DFT results

Crystal	Symmetry	System	Method	Remark	Result
Mg3Pd4Al	I4/mmm	neutral Mg vacancy (14-fold site), 32-atom cell	DFT-PBEsol	-	density of states within about 0.4 eV of the Fermi energy 0.375 states/eV per atom
GdRhSi	Pnma	-	DFT-HSE06	-	density of states within about 0.4 eV of the Fermi energy 0.354 states/eV per atom; DOS spin polarization near E<sub>F</sub> 6.11 %; largest local spin magnetic moment μ<sub>spin</sub> 7.142 Bohr magnetons
Y<sub>6</sub>SbTe<sub>3</sub>S<sub>2</sub>	C2/m	-	DFT-PBEsol	-	density of states within about 0.4 eV of the Fermi energy 0.411 states/eV per atom; G<sub>VRH</sub> 38.93 GPa; VRH Young's modulus 99.45 GPa; Poisson's ratio ν<sub>H</sub> in the Hill approximation 0.277; longitudinal sound speed in the polycrystalline material 4.598 km s⁻¹; transverse elastic wave velocity in the polycrystal 2.552 km s⁻¹
Zr<sub>2</sub>Ta<sub>3</sub>C<sub>5</sub>	R-3m	substitutional O impurity at the C site (site 3 of 3), doped with 6.67% oxygen	DFT-HSE06	-	density of states within about 0.4 eV of the Fermi energy 0.188 states/eV per atom
Zr<sub>5</sub>Si<sub>3</sub>N	P6<sub>3</sub>/mcm	substitutional Hf impurity at the Zr site (8-fold site), substituted fraction x = 1/20	r2SCAN+D3(BJ)	-	density of states within about 0.4 eV of the Fermi energy 0.398 states/eV per atom
ThIr<sub>2</sub>Ge<sub>2</sub>	Cmme	substitutional Sn impurity at the Ge site (5-fold site), substituted fraction x = 1/12	r2SCAN+rVV10	-	density of states within about 0.4 eV of the Fermi energy 0.465 states/eV per atom
Nb<sub>2</sub>W<sub>2</sub>S<sub>5</sub>Te<sub>3</sub>	P3m1	substitutional vanadium impurity at the Nb site (site 2 of 2), substituted fraction x = 1/6	DFT-r2SCAN	-	density of states within about 0.4 eV of the Fermi energy 0.267 states/eV per atom; largest local spin magnetic moment μ<sub>spin</sub> 1.437 Bohr magnetons
CrWN<sub>2</sub>	Cm	-	SOGGA	-	density of states within about 0.4 eV of the Fermi energy 0.456 states/eV per atom; largest local spin magnetic moment μ<sub>spin</sub> 2.256 Bohr magnetons
MgAu6Zn5	Immm	-	r2SCAN+SOC	-	density of states within about 0.4 eV of the Fermi energy 0.225 states/eV per atom
La<sub>6</sub>CO<sub>5</sub>	C2/m	neutral La vacancy (site 2 of 2), 36 atoms/cell	r2SCAN+rVV10	-	density of states within about 0.4 eV of the Fermi energy 0.329 states/eV per atom
Hf<sub>4</sub>SSe<sub>6</sub>Te	P3m1	neutral Se vacancy (site 1 of 6), 36 atoms/cell	HSE06+D3(BJ)	-	density of states within about 0.4 eV of the Fermi energy 0.253 states/eV per atom
Ba<sub>3</sub>Sc<sub>2</sub>BiO<sub>9</sub>	P-3m1	substitutional Sr impurity at the Ba site (site 2 of 2), substituted fraction x = 1/6	DFT-r2SCAN	-	density of states within about 0.4 eV of the Fermi energy 0.593 states/eV per atom
NbW3Se7Te	P3m1	I substituting for Se (site 4 of 7), 1 in 21	optB86b-vdW	-	density of states within about 0.4 eV of the Fermi energy 0.219 states/eV per atom
Mn<sub>2</sub>FeCoN<sub>4</sub>	I-4	-	DFT-PBEsol	-	density of states within about 0.4 eV of the Fermi energy 0.813 states/eV per atom
CaCu<sub>2</sub>Al<sub>2</sub>	I4/mmm	neutral Cu vacancy (4-fold site), 30 atoms/cell	DFT-r2SCAN	-	density of states within about 0.4 eV of the Fermi energy 0.443 states/eV per atom
Ca<sub>2</sub>HfPt<sub>7</sub>P<sub>3</sub>	I-4m2	-	v2-sregTM	-	density of states within about 0.4 eV of the Fermi energy 0.329 states/eV per atom
SnSb<sub>11</sub>	P3m1	neutral Sn vacancy, 48 atoms/cell	DFT-PBEsol	-	density of states within about 0.4 eV of the Fermi energy 0.383 states/eV per atom
HfFe<sub>5</sub>B<sub>2</sub>	Immm	substitutional Mn impurity at the Fe site (9-fold site), substituted fraction x = 1/15	BLYP	-	density of states within about 0.4 eV of the Fermi energy 0.624 states/eV per atom; DOS spin polarization near E<sub>F</sub> -11.81 %; M<sub>tot</sub> per cell 28.19 Bohr magnetons; largest local spin magnetic moment μ<sub>spin</sub> 2.058 Bohr magnetons
V4CrMn3	P4/mmm	Nb substituting for Cr, 1 in 4	BEEF-vdW	doubtful: the average over energy may be far from the value at the Fermi level itself, and can even change the other way	density of states within about 0.4 eV of the Fermi energy 0.626 states/eV per atom
Ti<sub>5</sub>Mo<sub>3</sub>C<sub>2</sub>N<sub>2</sub>	C2	neutral Mo vacancy (next to 1 C and 2 N), 36 atoms/cell	DFT-PBEsol	-	density of states within about 0.4 eV of the Fermi energy 0.621 states/eV per atom
Hf<sub>3</sub>Fe<sub>8</sub>Ga	Cm	neutral Fe vacancy (site 2 of 4), 36 atoms/cell	MS1	-	density of states within about 0.4 eV of the Fermi energy 0.757 states/eV per atom; DOS spin polarization near E<sub>F</sub> -19.43 %; M<sub>tot</sub> per cell 40.97 Bohr magnetons; largest local spin magnetic moment μ<sub>spin</sub> 2.253 Bohr magnetons
Pd3In	P63/mmc	neutral Pd vacancy, 24-atom cell	DFT-r2SCAN	-	density of states within about 0.4 eV of the Fermi energy 0.627 states/eV per atom
ScZrCoZn	F-43m	substitutional Hf impurity at the Zr site, doped with 25% hafnium	DFT-HSE06	-	density of states within about 0.4 eV of the Fermi energy 0.430 states/eV per atom
Nb17ReN18	R3m	-	vdW-DF2	-	density of states within about 0.4 eV of the Fermi energy 0.185 states/eV per atom
Ni<sub>12</sub>AlSi<sub>3</sub>	P4/mmm	substitutional Pt impurity at the Ni site (site 3 of 5), doped with 8.33% platinum	TASK	-	density of states within about 0.4 eV of the Fermi energy 0.755 states/eV per atom
Mg14InGa	P4/mmm	neutral N interstitial, 64-atom cell	DFT (LDA)	doubtful	density of states within about 0.4 eV of the Fermi energy 0.350 states/eV per atom
HfZrB<sub>4</sub>	P6/mmm	-	DFT-PBEsol	-	density of states within about 0.4 eV of the Fermi energy 0.092 states/eV per atom
Ag<sub>3</sub>Sn	Cmcm	-	DFT-r2SCAN	doubtful	density of states within about 0.4 eV of the Fermi energy 0.289 states/eV per atom
SrCu<sub>3</sub>O<sub>4</sub>	Pm-3n	neutral O vacancy, 32 atoms/cell	vdW-DF-cx	-	density of states within about 0.4 eV of the Fermi energy 0.416 states/eV per atom
Zr<sub>3</sub>AlC	Cmcm	-	BEEF-vdW	-	density of states within about 0.4 eV of the Fermi energy 0.715 states/eV per atom
ZrTiSe4	P2/m	Ru substituting for Ti, 1 in 4	DFT-r2SCAN	-	density of states within about 0.4 eV of the Fermi energy 0.297 states/eV per atom; DOS spin polarization near E<sub>F</sub> -22.93 %; M<sub>tot</sub> per cell 1.31 Bohr magnetons; largest local spin magnetic moment μ<sub>spin</sub> 0.873 Bohr magnetons
LaInO	P4/nmm	neutral H in an interstitial position, 24 atoms/cell	DFT-PBEsol	-	density of states within about 0.4 eV of the Fermi energy 0.389 states/eV per atom